At the DFT-r2SCAN level, the (021) surface of orthorhombic GaNi<sub>2</sub>Si<sub>3</sub> [C222<sub>1</sub>] (spin polarisation off) shows an E<sub>surf</sub> of 1.4 J/m².
According to DFT-r2SCAN, the (201) surface of Ba3AgCdS3F3 [C222] has an E<sub>surf</sub> of 0.6 J/m².
According to DFT-r2SCAN, the (010) surface of triclinic IrNi<sub>3</sub>As<sub>3</sub>Se<sub>5</sub> [P1] (spin polarisation off) has an E<sub>surf</sub> of 0.5 J/m².
At the DFT-r2SCAN level, the (110) surface of chalcopyrite AlInAs<sub>2</sub> shows an E<sub>surf</sub> of 0.7 J/m².